{"formula": "HfZrS3O", "sg": "Amm2", "case": "fluorine substituting for oxygen (FO), on 1 of 4 sublattice sites", "xc": "DFT (PBE)", "a-axis lattice constant [Å]": 3.563, "unit-cell edge length b [Å]": 8.679, "lattice constant c [Å]": 7.777, "average bond length at the dopant site (3 nearest neighbors) [Å]": 2.359, "relative variation of the volume per atom [%]": 1.398}
{"formula": "Si3C2Ge", "sg": "I-4m2", "case": "(100) surface, 4.9 Å film", "xc": "DFT (PBEsol)", "average distance from each atom to its closest neighbor [Å]": 1.955, "z_max − z_min of the slab's atomic positions [Å]": 4.654, "minimum atomic pair distance r_min [Å]": 1.826}
{"formula": "BiTaS4", "sg": "P-6m2", "xc": "PBE+D3(BJ)", "electronic DOS in a window of about ±0.4 eV centered on the Fermi energy [states/eV per atom]": 0.639}
{"formula": "InGa2AlSb4", "sg": "Pmm2", "case": "neutral missing antimony atom (VSb) (next to 2 Al and 2 Ga), 32-atom supercell, referenced to the pure elements", "xc": "MACE-MPA-0 (machine-learned potential)", "remark": "doubtful", "defect formation energy [eV]": 2.7}
{"formula": "Ta2W2TiC5 (110) surface", "sg": "I4/mmm", "case": "slab thickness = 8.8 Å", "xc": "r2SCAN meta-GGA", "remark": "doubtful: it includes the strain energy of another functional's geometry", "surface energy σ [J m-2]": 1.4}
{"formula": "Bi3Se2S", "sg": "P-3m1", "case": "(11-20) surface, 6.8 Å film", "xc": "DFT (PBEsol)", "average distance from each atom to its closest neighbor [Å]": 2.839, "z_max − z_min of the slab's atomic positions [Å]": 4.618, "minimum atomic pair distance r_min [Å]": 2.775}
{"formula": "Pb3I5Cl", "case": "sheet", "xc": "DFT (PBEsol)", "average in-plane Young's modulus of the sheet [N/m]": 13.45}
{"formula": "LiTaO3", "sg": "Cmcm", "case": "(010) surface, 15.0 Å film", "xc": "DFT (PBEsol)", "vacuum work function [eV]": 5.4}
{"formula": "1T-tin(IV) selenide", "case": "sheet, 5 layers thick", "xc": "PBE+D3(BJ)", "computed band gap E_g [eV]": 0.5, "measured": "bulk SnSe2 (CdI2 type (C6), P-3m1): band gap = 1.0 eV (indirect)"}
{"formula": "Ru3RhCo2Al6", "sg": "P2/m", "case": "(100) surface, 18.6 Å film", "xc": "DFT (PBE)", "remark": "doubtful: it includes the strain energy of another functional's geometry", "surface energy σ [J m-2]": 2.4}
{"formula": "tantalum(V) oxide", "sg": "Cmmm", "case": "titanium substituting for tantalum (TiTa), on 1 of 8 sublattice sites", "xc": "SevenNet-0+D3(BJ) (machine-learned potential)", "energy of substitution [eV]": 1.3}
{"formula": "CdI2-type magnesium dibromide", "case": "sheet, 4 layers thick", "xc": "PBE+D3(BJ)", "E_vac − E_CBM [eV]": 2.7}
{"formula": "InGaAl2N4", "sg": "P-42m", "case": "silicon substituting for nitrogen (SiN), on 1 of 16 sublattice sites", "xc": "PBE0@PBE", "total spin moment m_s of the cell [μ_B]": 0.992, "maximum atom-resolved spin moment [μ_B]": 0.163}
{"formula": "A15 trivanadium silicide", "sg": "Pm-3n", "case": "hafnium substituting for vanadium (Hf_V), on 1 of 24 sublattice sites", "xc": "r2SCAN meta-GGA", "electronic DOS in a window of about ±0.4 eV centered on the Fermi energy [states/eV per atom]": 1.153}
{"formula": "Zr2N", "sg": "P42/mnm", "case": "C substituting for N, 1 in 8", "xc": "LAK", "remark": "doubtful: it includes the strain energy of another functional's geometry", "energy of substitution [eV]": 1.8}
{"formula": "rock-salt niobium(IV) carbide", "xc": "DFT (PBE)", "electronic DOS in a window of about ±0.2 eV centered on the Fermi energy [states/eV per atom]": 0.371, "avg. Fermi velocity v_F [10⁵ m/s]": 8.022}